LaIr4Ge2 in P42/mnm, #136 was studied in r²SCAN, where its mean imaginary part of the interband dielectric function from 800 to 2500 nm equals 24. Y3ZnC3 in Pmma, #51 was studied in r2SCAN+rVV10, where its mean imaginary part of the interband dielectric function from 800 to 2500 nm equals 19. Ag9In2Ga in P4/mmm, #123 was studied in r²SCAN, where its mean imaginary part of the interband dielectric function from 800 to 2500 nm equals 24. LaCuGe in P63/mmc, #194 was studied in r²SCAN, where its mean imaginary part of the interband dielectric function from 800 to 2500 nm equals 23. Within r²SCAN, La2Pt3 in Immm is found to have a mean imaginary part of the interband dielectric function from 800 to 2500 nm of 21. Ba2Pd6GaGe in C2/m, #12 was studied in r²SCAN, where its mean imaginary part of the interband dielectric function from 800 to 2500 nm equals 23. Ba2Ga5Ge3 in Ibam was studied in r²SCAN, where its mean imaginary part of the interband dielectric function from 800 to 2500 nm equals 29. Within r²SCAN, Mg3Rh3Ge in R-3m, #166 is found to have a mean imaginary part of the interband dielectric function from 800 to 2500 nm of 26. Within r²SCAN, HfTiSbAs in P-3m1, #164 is found to have a mean imaginary part of the interband dielectric function from 800 to 2500 nm of 34. Within r²SCAN, SrCaAgZn in F-43m, #216 is found to have a mean imaginary part of the interband dielectric function from 800 to 2500 nm of 11. Pd4In in C2/m, #12 was studied in r²SCAN, where its mean imaginary part of the interband dielectric function from 800 to 2500 nm equals 45. Within r²SCAN, Ti4ZnAlN2 in P-6m2, #187 is found to have a mean imaginary part of the interband dielectric function from 800 to 2500 nm of 40.